Calculated properties

crystal & space group & system & method & remark & result \\
\hline
gaseous ZrMeF2⁻ & - & singlet, anion of: difluoro(methyl)zirconium & B2GP-PLYP-D3(BJ)//ωB97X-D3(BJ) & - & E_el(S = 1) − E_el(S = 0) 0.50 eV \\
gas-phase dissociation iPr-fmd⁺ (rearranged) → (CH3)2CHNCHN⁺ (rearranged) + iPr & - & parent molecule: the neutral radical of the N,N'-diisopropylformamidinato ligand & ωB97M-V//ωB97X-D3(BJ) & not checked against measurements & ΔE_diss(0 K) 3.93 eV \\
a parallel bilayer of SnSe2 on HfSe2 midway between AbC AbC and AbC BcA stacking & - & sites lettered from the bottom, anions in capitals, strained to a common lattice & LDA & not checked against measurements & energy difference ΔE from the AbC AbC configuration 28.39 meV per unit cell; van der Waals gap (distance between facing atomic planes) 3.018 Å; out-of-plane potential difference (top minus bottom, in vacuum) -41.1 mV \\
the gas-phase ion-pair formation e⁻ + AlCl2(SMe) → AlCl2⁺ + SMe⁻ + e⁻ & - & - & PBE0-D3(BJ)//ωB97X-D3(BJ) & not checked against measurements & E_th (thermochemical, 0 K) 9.89 eV \\
the reaction cyclo[CCCH2CH2CCHCH2CH]* → cyclo[CCCH2CHCCHCH2CH]* + H* on Ir(111) & - & - & rev-vdW-DF2 & - & d_TS(C-H), breaking bond 1.55 Å; rigid-slab imaginary frequency at the first-order saddle point, given as a positive number 779 1/cm; total net Bader charge of the adsorbed species in the TS geometry -0.49 e; zero-point energy contribution to the forward activation barrier -0.15 eV \\
CsCl-type RhIn & Pm-3m & r2SCAN structure & PBEsol & the lattice has imaginary phonons at 295 K in one or more functionals & ρ₀ × λ, isotropic constant electron mean free path 13.0 ×10⁻¹⁶ Ω m² \\
the gas-phase dissociation Pd(allyl)H → PdH + allyl & - & - & r2SCAN-D4//ωB97X-D3(BJ) & not checked against measurements & bond cleavage energy at 0 K 2.20 eV \\
benzotriazole adsorbed on amorphous HfO2 with 6.7 OH per nm² & - & undissociated, 0.84 molecules/nm² & rev-vdW-DF2//r2SCAN+rVV10 & not checked against measurements; one small patch, and a learned potential made the glass & adsorption energy, negative when adsorption is favourable -1.34 eV \\
AgPd5P & P4/mmm & (111) surface orientation, [1-10] transport direction, no grain boundaries, purely diffuse surface scattering & r2SCAN + a Boltzmann size-effect model & not checked against measurements; its bulk resistivity comes from a calculation that missed its lab check & 295 K resistivity of a square nanowire, 5 nm × 5 nm cross-section 36.1 μΩ-cm; 295 K resistivity of a square nanowire, 10 nm × 10 nm cross-section 22.6 μΩ-cm; 295 K resistivity of a square nanowire, 20 nm × 20 nm cross-section 15.6 μΩ-cm \\
Sn2Au2Sr & P4/nmm & r2SCAN-relaxed structure & HSE06 & - & resistivity–mean free path product for transport along a, constant-λ approximation 13.8 ×10⁻¹⁶ Ω m²; product of bulk resistivity and electron mean free path for current along c, with constant mean free path 22.9 ×10⁻¹⁶ Ω m²; ρ_0λ from the directionally averaged conductivity in the constant-mean-free-path approximation 15.9 ×10⁻¹⁶ Ω m² \\
B- and P-doped silica glass with B:P:Si = 3:2:14 (simulated as Si28B6P4O75) & - & reaction B-O + HF → B-F + H-O of one molecule with one B-O bond, attack on the B of one BO3 unit, at a 1.35 Å bond selected for a low-lying product, leaving O shared by 1 B and 1 Si at an angle of 134° & PBE0-D3(BJ) on r2SCAN+rVV10 geometries & not checked against measurements; the glass is a bond-switching model & reactant complex energy with respect to the isolated molecule and the empty glass -0.35 eV \\
gas-phase dissociative electron attachment e⁻ + ScCp3 → ScCp2⁻ + Cp & - & - & r2SCAN-D4//ωB97X-D3(BJ) & not checked against measurements; a ground state's spin is unsure & E_th (thermochemical, 0 K) 2.71 eV \\
gaseous FeCl(CO)2 & - & name: dicarbonylchloroiron & r2SCAN-D4//ωB97X-D3(BJ) & a ground state's spin is unsure & ΔE_el(quartet → doublet) -0.06 eV \\
CO2 on Si-terminated Mo5Si3(110) & - & - & r2SCAN+rVV10//rev-vdW-DF2 & the same calculation in rev-vdW-DF2 missed its lab check & surface binding energy of the adsorbate, E_b (negative if bound) -0.72 eV; E_f [H2O(g)/CH4(g)/H2(g) reference] 1.61 eV \\
reaction Ti(N(CH3)2)2(NH3)(Cp)* → Ti(N(CH3)2)2(NH2)(Cp)* + H* on N/Ti-terminated TiN(100) & - & - & harmonic transition-state theory on r2SCAN+rVV10//rev-vdW-DF2 & the same calculation in rev-vdW-DF2 missed its lab check on barriers; the barrier may be too low, as DFT didn't follow the whole path & log₁₀ of the forward rate constant k_f (s⁻¹) at 200 °C 4.0; log₁₀ of the forward rate constant k_f (s⁻¹) at 300 °C 5.4; log₁₀ of the forward rate constant k_f (s⁻¹) at 400 °C 6.4; common logarithm of the rate constant of the back reaction in s⁻¹ per site, at 300 °C and unit coverages -0.7 \\
gas-phase reaction MoO2Cl2(OH2) → MoO2Cl2 + H2O & - & - & a collision-limit estimate on PBE0-D3(BJ) & not checked against measurements; at the collision or kT/h limit & upper limit of log10 k∞ (k∞ in s⁻¹) at 200 °C 13.0 \\